Calculated properties

crystal & symmetry & system & method & remark & result \\
\hline
amorphous InGaZnO4 with a low mass density of 5.24 g cm⁻³ & - & Zn atom (bonded to 3 O at 1.86 to 1.97 Å), quenched structure 8, no defects & HSE06 on r2SCAN geometries & such values missed their lab check; a learned potential made the glass & zinc-67 quadrupolar coupling C_Q 53.8 MHz \\
amorphous HfO2 with 6.7 OH per 100 Å² of surface & - & reaction [C2H3O2]* + Hf(OtBu)4 → OtBu* + [C2H3O2]Hf(OtBu)3* (Hf(OtBu)4 = tetrakis(tert-butoxo)hafnium) at a full inhibitor layer of acetic acid (bound by AcOH + OH* → C2H3O2* + H2O; 6.7 per nm²), 1.19 nm² supercell & rev-vdW-DF2//r2SCAN+rVV10 & not checked against measurements; one patch of a glass that a learned potential made; other bonds change too & ΔE_rxn (separated reactants → adsorbed products) 1.03 eV \\
FSG dielectric (SiOF) with [F] = 7 at.% (Si36F8O68) & - & one HCl molecule, lowest-energy site in one cell, centered 3.12 Å from the nearest atom of the pristine glass, shortest contact H–F 2.01 Å & rev-vdW-DF2 on r2SCAN+rVV10 geometries & not checked against measurements; the glass is a bond-switching model & incorporation energy relative to the isolated gas species (negative if bound) -0.44 eV \\
H-terminated Si(001)-(2×1) apart from the reaction site, with one Sb atom in the nearest equivalent top-layer site not bonded to the reaction site & - & reaction SiH2Cl2(g) → SiH2Cl* + Cl* (dissociative adsorption) at the two atoms of one dimer (bare Si and bare Si), Sb left uncapped by H, simulation cell 2.36 nm² in area & transition-state theory on HSE06-D3(BJ)//r2SCAN+rVV10 & r2SCAN+rVV10 missed its lab check on barriers & log10 of the number of barrier crossings per second per free site from the gas at 1 Torr, 600 °C 3.9; log10 of the number of barrier crossings per second per free site from the gas at 1 Torr, 800 °C 3.5; log10 of the number of barrier crossings per second per free site from the gas at 1 Torr, 1000 °C 3.2 \\
TaN & No. 187 & WC-type phase, biaxial tension in (10-10), εxx = εyy, σzz = 0, z normal to the plane & r2SCAN & - & small-strain biaxial modulus 822 GPa \\
NH3 adsorbed on Rh(211) & - & - & optB88-vdW//rev-vdW-DF2 & the same calculation in rev-vdW-DF2 missed its lab check on binding energies & G_ads (harmonic), 10 Pa, 200 °C -0.12 eV; G_ads (harmonic), 10 Pa, 300 °C 0.08 eV; G_ads (harmonic), 10 Pa, 400 °C 0.29 eV \\
low-cristobalite SiO2(101) carrying 4.9 single silanol (≡Si–OH) sites per nm² & - & etch step (*O)3SiF + COF2(g) → (*O)2SiF2 + *OCOF (COF2 breaking the Si-O back bond), 1.63 nm² surface cell & transition-state theory on rev-vdW-DF2//r2SCAN+rVV10 & r2SCAN+rVV10 missed its lab check on barriers & decadic logarithm of the barrier-crossing frequency per vacant site in s⁻¹ from the gas at 1 Torr and 25 °C -23.8; decadic logarithm of the barrier-crossing frequency per vacant site in s⁻¹ from the gas at 1 Torr and 250 °C -13.3; decadic logarithm of the barrier-crossing frequency per vacant site in s⁻¹ from the gas at 1 Torr and 600 °C -7.5; log₁₀ of the surface reaction rate constant k (s⁻¹) from the adsorbed state at 25 °C -19.0; log₁₀ of the surface reaction rate constant k (s⁻¹) from the adsorbed state at 250 °C -6.0; log₁₀ of the surface reaction rate constant k (s⁻¹) from the adsorbed state at 600 °C 1.0 \\
wurtzite ZnO & P63mc & As on O's site, charge +1, spin 1, about C1 symmetry, nucleus: Zn with 3 O at 1.93 to 1.94 Å and 1 As at 2.47 Å, 2.47 Å from the atom with the most spin & HSE06 & - & quadrupole coupling constant of ⁶⁷Zn 40.4 MHz; electric field gradient asymmetry parameter 0.16; Voronoi atomic spin population ρ 0.088 electrons; local s-channel spin population (PAW-sphere projection) -0.004 electrons; Np↑ − Np↓ in the atom's PAW sphere 0.020 electrons; d-orbital spin population in the atom's PAW sphere 0.034 electrons \\